DFT results

ωB97M-V//r²SCAN+rVV10 with a CCSD(T) cluster correction run on α-quartz SiO2(0001) with 9.7 geminal silanols per nm², etch step (*O)2SiF(OH) + HF(g) + H2O(g) → (*O)SiF2(OH) + *OH + H2O(g) (HF breaking the Si-O back bond, with H2O as the proton's relay), 1.44 nm² cell (remark: r2SCAN+rVV10 missed its lab check on barriers; a higher saddle may lie on the way; the saddle covers only a later part of the step) finished: activation barrier (from the adsorbed state) = 1.45 eV, transition-state energy (relative to the separated reactants) = 0.55 eV
ωB97M-V//r²SCAN+rVV10 run on clean m-ZrO₂(-111), ligand transfer O* + Hacnac → O-H* + acnac* (acnac = 4-iminopent-2-en-2-olate), which hands acnac to a top Zr atom (originally bonded to 6 O), 1.33 nm² supercell (remark: not checked against measurements; the barrier may be largely the molecule's release from another site) finished: activation barrier (from the adsorbed state) = 0.49 eV, transition-state energy (relative to the separated reactants) = -1.71 eV, reverse barrier = 0.60 eV
optB88-vdW//r²SCAN+rVV10 run on amorphous TiO₂ with 4.1 OH/nm², reaction TiCl4 → TiCl3* + Cl*, surface cell area 1.46 nm² (remark: r2SCAN+rVV10 missed its lab check on barriers; one patch of a glass that a learned potential made; the adsorbed molecule has a nearly broken bond) finished: activation barrier (from the adsorbed state) = 0.54 eV
r²SCAN+rVV10 run on bare W(110) surface, reaction PC4H11O3* → PC4H10O2* + HO* at a full inhibitor layer of butylphosphonic acid (bound by BuPO3H2 → PC4H10O3* + ½ H2; 5.4 per nm²), surface cell area 1.48 nm² (remark: this method missed its lab check on layers' densities and losses; an unconfirmed saddle; other bonds change too; the initial surface has a lower form) finished: activation barrier = 0.59 eV
rev-vdW-DF2//r²SCAN+rVV10 run on otherwise Cl-terminated Si(001)-(2×1), reaction H2Se(g) → SeH* + H* (dissociative adsorption) at the two atoms of one dimer (bare Si and bare Si), 2.36 nm² supercell (remark: r2SCAN+rVV10 missed its lab check on barriers) finished: activation barrier (from the adsorbed state) = 0.16 eV, transition-state energy (relative to the separated reactants) = -1.02 eV, reverse barrier = 1.65 eV
r²SCAN+rVV10 run on H-covered Si(001)-2×1, with its top two layers of Ge, reaction H* + H* → H2(g) (recombinative desorption; both atoms leave one Ge atom) with both atoms from the first of two neighbouring top atoms that aren't dimerised (GeH-H and GeH-H), 2.36 nm² cell (remark: this method missed its lab check on barriers) finished: activation barrier = 1.67 eV, reverse barrier (from the adsorbed products) = 0.60 eV
r²SCAN+rVV10 run on aminated monoclinic HfO₂(001) with 3.8 nm⁻² of bridging NH₂ and 3.8 nm⁻² of bridging OH, etch step *Hf + *NH2 + HBr(g) → *Hf-Br + NH3(g) (HBr turning NH2 into NH3), 1.06 nm² supercell (remark: not checked against measurements; no saddle was found; the surface is metastable, as it has a lower form) finished: activation barrier (from the start of the path) = 0.00 eV
HSE06-D3(BJ)//r²SCAN+rVV10 run on otherwise H-covered 4H-SiC(000-1), reaction SiHCl3(g) → SiHCl2* + Cl* (dissociative adsorption) at two neighbouring top atoms (bare C and bare C), 0.98 nm² supercell (remark: r2SCAN+rVV10 missed its lab check on barriers; a spin crossing wasn't calculated; its electronic state is in doubt) finished: activation barrier (from the adsorbed state) = 0.77 eV, transition-state energy (relative to the separated reactants) = 0.19 eV, reverse barrier = 3.44 eV, overall barrier (largest rise from any state to a later one) = 0.77 eV
rev-vdW-DF2//r²SCAN+rVV10 run on Cu(111) clean surface, reaction MoCl4* → MoCl3* + Cl* (further dissociation; following MoCl5 → MoCl4* + Cl*; the grafted Mo is bonded to three Cu of the surface), 0.88 nm² supercell (remark: not checked against measurements; a lower path may exist; the saddle may be that of another motion) finished: activation barrier = 0.47 eV, reverse barrier = 0.04 eV
RPBE//r²SCAN+rVV10 run on bare amorphous InGaZnO4, etch step *GaF2 + HF(g) → *GaF2-F + H (on 1 O) (HF splitting its H-F bond; once the site has reacted with 2 HF), 1.16 nm² cell (remark: not checked against measurements; a lower path may exist; a surface atom is also pulled from its site; one patch of a glass that a learned potential made) finished: activation barrier (from the adsorbed state) = 0.59 eV, transition-state energy (relative to the separated reactants) = 0.30 eV
r²SCAN+rVV10 run on amorphous Si3N4 with 4.3 NH2 and 4.3 NH per nm², carrying the product of Ru(chd)(CO)3 → Ru(chd)(CO)2* + CO, reaction Ru(chd)(CO)2* + H2 → Ru(chd)(CO)(H2)* + CO (with the co-reactant's H-H bond parted), surface cell area 1.16 nm² (remark: not checked against measurements; a lower path may exist; its edge-sharing tetrahedra may be unusually reactive; one patch of a glass that a learned potential made; the slab has a lower form) finished: activation barrier (from the adsorbed state) = 1.80 eV, transition-state energy (relative to the separated reactants) = 1.61 eV
HSE06-D3(BJ)//r²SCAN+rVV10 run on AlN(10-10), with one F on each top Al and one H on each top N, etch step *AlF + HF(g) → *AlF-F + H (on 1 N) (HF splitting its H-F bond), 0.93 nm² cell (remark: not checked against measurements; a higher saddle may lie on the way; the saddle covers only a later part of the step) finished: activation barrier (from the adsorbed state) = 1.74 eV, transition-state energy (relative to the separated reactants) = 1.26 eV
r²SCAN+rVV10 run on Cu native-oxide surrogate, Cu₂O(100) with 5.6 bridging OH per square nanometer, reaction OH* + EtOH → OEt* + H2O (EtOH = ethanol), surface cell area 1.43 nm² (remark: this method missed its lab check on barriers; a lower path may exist) finished: activation barrier (from the adsorbed state) = 0.72 eV, transition-state energy (relative to the separated reactants) = -0.05 eV
rev-vdW-DF2//r²SCAN+rVV10 run on fluorinated β-Ga2O3(010), with 2.9 terminal F and 8.7 bridging F per nm², etch step HF(g) → F (on 1 Ga) + H (on 1 O) (HF splitting its H-F bond, starting over Ga and O), 1.37 nm² cell (remark: not checked against measurements; a higher saddle may lie on the way; the surface is metastable, as it has a lower form) finished: activation barrier (from the adsorbed state) = 1.00 eV, transition-state energy (relative to the separated reactants) = -0.17 eV, reverse barrier = 0.22 eV
rev-vdW-DF2//r²SCAN+rVV10 run on bare TiN(100), reaction AlMe3 → C3H8Al* + H* (by C-H scission, on the surface's metal atoms; AlMe3 = trimethylaluminium), 1.16 nm² cell (remark: r2SCAN+rVV10 missed its lab check on barriers) finished: activation barrier (from the adsorbed state) = 1.90 eV, transition-state energy (relative to the separated reactants) = 0.10 eV
ωB97M-V//r²SCAN+rVV10 run on amorphous Al₂O₃ with 7.2 OH/nm², reaction triazole → C2H2N3* + H* (by N-H scission; triazole = 1,2,4-triazole), surface cell area 1.11 nm² (remark: r2SCAN+rVV10 missed its lab check on barriers; includes a surface proton's move; one patch of a glass that a learned potential made; other bonds change too; the slab has a lower form) finished: activation barrier (from the adsorbed state) = 0.88 eV
rev-vdW-DF2//r²SCAN+rVV10 run on otherwise H-covered Ge(001)-2×1, reaction BH3(g) → BH2* + H* (dissociative adsorption) at the two atoms of one dimer (bare Ge and bare Ge), 2.56 nm² cell (remark: r2SCAN+rVV10 missed its lab check on barriers) finished: activation barrier (from the adsorbed state) = 0.12 eV, transition-state energy (relative to the separated reactants) = -1.12 eV
rev-vdW-DF2 on r²SCAN+rVV10 geometries run on hydrogenated amorphous silicon-carbon alloy (a-SiC:H) with 42 at.% H (model composition Si₄₀C₄₄H₆₀), reaction Si-C + HF → Si-F + H-C of one molecule with one Si-C bond, via the lowest-energy TS located among the bonds studied (remark: barely checked against measurements; the glass is a bond-switching model; probably about 0.2 eV too low, to judge by coupled cluster on molecules) finished: activation barrier (from the molecule's lowest state beside the bond) = 0.89 eV
r²SCAN+rVV10 run on bare Mo(110) surface, reaction MoCl5 → MoCl4* + Cl* at a full inhibitor layer of methanethiol (bound by MeSH → CH3S* + ½ H2; 7.8 per nm²), surface cell area 1.54 nm² (remark: not checked against measurements; an unconfirmed saddle; the adsorbed precursor is ionized, so this holds only at about one per cell) finished: activation barrier (from the adsorbed state) = 1.29 eV